First-principles data

| crystal | space group | system | method | remark | surface formation energy [J m-2] |
|---|---|---|---|---|---|
| cubic Laves phase CeOs₂ | - | (111) facet | r²SCAN | - | 2.08 |
| ordered MgIn₀.₂₅Ga₁.₇₅Te₄ | P4̄ | (111) facet | r²SCAN | - | 0.36 |
| lead oxide PbO | R3̄ | (213̄1) facet | r²SCAN | - | 0.25 |
| tantalum tungsten nitride Ta₃₅WN₁₈ | P1 | (1̄11) facet | r²SCAN | - | 2.87 |
| copper aluminum oxide CuAl₂O₄ | I4₁/amd | (211) facet | r2SCAN+U+rVV10 | may be polar | 1.97 |
| SbO2F | C2/c | (100) surface | r²SCAN | - | 0.59 |
| SiH₂S | Amm2 | (010) facet | r2SCAN+rVV10 | - | 0.11 |
| lithium molybdenum oxide Li₄MoO₅ | P1̄ | (111̄) facet | r2SCAN+U | - | 0.65 |
| Li₃Ti₃V₅Co₈Si₈ | Pmm2 | (001) facet, ISPIN = 1 | r²SCAN | may be polar | 2.54 |
| Pd6In2B | P63mc | (10-10) surface | GGA-PBEsol | - | 1.61 |
| thallium niobium oxide TlNbO₃ | P4mm | (001) facet | r²SCAN | - | 0.27 |
| Cu2Ta4O11 | C2/c | (10-1) surface | r2SCAN+U | - | 1.04 |